Co(CH$_2$CHCH) on the mixed aluminum/cobalt-terminated CoAl (110) surface by rev-vdW-DF2 -> longest intra-adsorbate C-C bond length 1.46 Å
dissociation of adsorbed CCC into adsorbed C2 and adsorbed C on the Si-terminated (112) surface of tetragonal WSi$_2$ by harmonic transition-state theory on optB88-vdW//rev-vdW-DF2 (remark: the same calculation in rev-vdW-DF2 missed its lab check on barriers; the surface itself rearranges) -> decadic logarithm of the forward rate coefficient in s⁻¹ at 200 °C -6.9, decadic logarithm of the forward rate coefficient in s⁻¹ at 300 °C -3.4, decadic logarithm of the forward rate coefficient in s⁻¹ at 400 °C -0.9, 300 °C reverse rate constant per site at unit coverages, log10(k/s⁻¹) 4.3
a-SiO$_2$ terminated by OH at an areal density of 4.1 nm⁻², band of the wag of SiH2 bonded to two O (mixed with the bend of OH bonded to Si; antisymmetric Si-O stretch of O bonded to two Si; one mode per cell) at the reacting site after the step O-H* + O-SiH3* → (O)2SiH2* + H2 (earlier: SiH3(NiPr2) binds at O-H and loses NiPr2 as HNiPr2), simulation cell of 1.5 nm² by r²SCAN+rVV10 (remark: one small patch, and a learned potential made the glass; the product may have lower forms) -> relative weight of the specified vibration in the band 28 %
H-terminated Si(100)-(2×1) (one H per dimer atom) vs. a-SiO$_2$ (4.1 OH/nm²), initial uptake of Si2Cl6 after the inhibitor (dimethylamino)trimethylsilane (100 Pa; a layer with a one-molecule gap in each cell wherever it stays), gas-phase precursor at a pressure of 10 Pa by transition-state theory on r²SCAN+rVV10 (no better than guessing on published processes) (remark: this method missed its lab check on sticking probabilities; first steps on ideal surfaces, not a film's selectivity; one patch of a glass that a learned potential made; the limits are for a further step that takes 1 s or no time; the slab has a lower form; this approach missed its lab check on selectivity) -> lower bound on log10 of the ratio of the uptake rate on H-terminated Si to that on SiO$_2$ at 250 °C -6.4, log10 uptake rate ratio (H-terminated Si/SiO$_2$, 250 °C, upper bound) -3.2
Mo3Si (Pm-3n), off-center O on Si's site by LAK + defect scattering theory (remark: not checked against measurements) -> Δρ$_0$/c in the dilute limit 16.7 μΩ cm per at.%
amorphous gallium-zinc oxide (5:1 Ga:Zn), Ga atom (with a share of the trapped electrons; neighbours O at 1.90, 1.95 and 2.02 Å; nearest metal Ga at 2.48 Å; 2.84 Å from the defect) at interstitial H (charge -1; as a hydroxyl; nearest metals Ga at 2.5 Å, Ga at 2.6 Å, Ga at 2.6 Å, Ga at 2.7 Å and Ga at 2.8 Å) by LAK on r²SCAN geometries (remark: such values missed their lab check; a learned potential made the glass; metals trap two of the electrons, and in HSE06 such forms are almost never as stable as charge +1) -> ⁷¹Ga NMR quadrupolar coupling parameter C_Q -36.8 MHz, EFG tensor asymmetry 0.54
the gas-phase ion-pair formation e⁻ + [AlMe2(OiPr)]2 → AlMe2(OiPr)⁺ + AlMe2(OiPr)⁻ + e⁻ by PBE0-D3(BJ)//ωB97X-D3(BJ) (remark: not checked against measurements) -> 0 K thermochemical threshold energy 11.34 eV
gas-phase reaction InH$_2$(OH)⁻ → InH(OH)⁻ + H by ωB97M-V//ωB97X-D3(BJ) (remark: not checked against measurements) -> dissociation energy at 0 K 1.81 eV
amorphous In-Ga-Zn oxide (In:Ga:Zn = 2:1:2), O atom (bonded to 2 In and 2 Zn at 1.90 to 2.29 Å), defect-free, quenched sample 1 by LAK on r²SCAN geometries (remark: such values missed their lab check; a learned potential made the glass) -> oxygen-17 quadrupolar coupling C_Q 1.93 MHz
RuAl (Pm-3m), free-standing 1.17 nm diameter [100] nanowire, 24-atom Al$_{12}$Ru$_{12}$ repeat unit, axial transport at 300 K by PBEsol + non-self-consistent spin-orbit coupling on rescaled r²SCAN geometries (remark: not checked against measurements; functionals differ widely on its moments) -> G$_{ball}$ 13.6 G₀, ballistic conductance normalised to cross-sectional area 0.990 ×10¹⁵ S/m², bulk-normalized ballistic conductance per area 0.782, conductivity normalised by its bulk value at the same constant τ 0.512
H$_2$O$_2$ on clean Cu(111), non-dissociative adsorption, θ = 1.14 nm⁻² by r²SCAN+rVV10 (remark: at best metastable, as a reacted form is lower in r2SCAN+rVV10) -> surface deformation energy 0.03 eV, E$_{def}$(adsorbate) 0.01 eV, ΔE$_{int}$ of the deformed adsorbate and slab -0.56 eV, non-local dispersion part of the adsorption energy -0.17 eV, ΔZPE of adsorption 0.02 eV, highest harmonic vibrational frequency of the adsorbate 3657 cm^-1
gaseous SnEt2Cl⁻, singlet, anion of: chlorodiethyltin by ωB97X-D3(BJ) -> distance between the central Sn atom and a coordinating C atom 2.222 Å, d(Sn–Cl) 2.518 Å, C-Sn-C bond angle 95 deg, smallest angle subtended at tin by its carbon and chlorine neighbours 93 deg, θ$_{max}$(C–Sn–Cl) 94 deg
isolated Ag⁰–Ir⁰ atom pair, lowest-lying electronic state obtained by scalar-relativistic r²SCAN -> E(HOMO) at a distance of 0.9 Å -5.25 eV, E(HOMO) at a distance of 1 Å -5.37 eV, E(HOMO) at a distance of 1.1 Å -5.30 eV, E(HOMO) at a distance of 1.2 Å -4.64 eV, E(HOMO) at a distance of 1.3 Å -4.33 eV, E(HOMO) at a distance of 1.4 Å -4.01 eV
reaction Rh(Me-amd)(CO)2(g) + 13/2 H2O2(g) → Rh(s) + 4 CO2(g) + 2 HCN(g) + 3 H2(g) + 7 H2O(g), Me-amd: N,N'-dimethylacetamidinate by RPBE//rev-vdW-DF2 (remark: this method missed its lab check, putting depositions too far uphill) -> reaction energy (electronic) -18.04 eV, Gibbs reaction energy at 200 °C, all gases at 1 bar each -24.10 eV, Gibbs reaction energy at 300 °C, all gases at 1 bar each -25.18 eV, Gibbs reaction energy at 400 °C, all gases at 1 bar each -26.26 eV
the reaction OH* → H* + O* on Al/Ni-terminated NiAl(110) by harmonic transition-state theory on r²SCAN+rVV10//rev-vdW-DF2 (remark: the same calculation in rev-vdW-DF2 missed its lab check on barriers) -> decadic logarithm of the forward rate coefficient in s⁻¹ at 200 °C 3.9, decadic logarithm of the forward rate coefficient in s⁻¹ at 300 °C 5.4, decadic logarithm of the forward rate coefficient in s⁻¹ at 400 °C 6.5, 300 °C reverse rate constant per site at unit coverages, log10(k/s⁻¹) 1.1
H2 adsorbed on Ru(0001) precovered with 1.9 dmbd per nm², 1.59 nm² cell, dmbd: 2,3-dimethylbutadiene by r²SCAN+rVV10//rev-vdW-DF2 (remark: the same calculation in rev-vdW-DF2 missed its lab check on clean surfaces; an adsorbed state may be short-lived; it may split as it lands; the clean surface's cell may differ in width) -> change in E$_{ads}$ with respect to the pristine surface (positive = less strongly bound) 0.06 eV